Computed values

[r²SCAN] V4W3Al (Im-3m, cubic): redness minus yellowness (a* − b*) = 4.7
[r²SCAN] ScTiRu2 (Fm-3m): redness minus yellowness (a* − b*) = 1.7